Computed values

Crystal, Space group, Functional, Remark, Mixing enthalpy with respect to P4/mmm ScAlN₂ and P4/mmm ScGaN₂ [meV/atom]
Sc₃AlGa₂N₆, "C2/m, #12", GGA-PBE, doubtful: it includes the strain energy of another functional's geometry, -2.170